Ti4NiBi2(110) (I4/mcm) | r²SCAN | adsorption energy of OH by r2SCAN -2.20 eV | adsorption energy of Cl by r2SCAN -2.35 eV | adsorption energy of Cl less that of OH by r2SCAN -0.148 eV
Ta3Te2 (I4/mmm), (001) surface | optB86b-vdW | surface energy 0.25 J/m2